Calculations on C30H32N2O2 in P-1, #2 (at 1 gigapascals) with HSE06+D3(BJ) yield a calculated band-gap energy of 1.4 eV.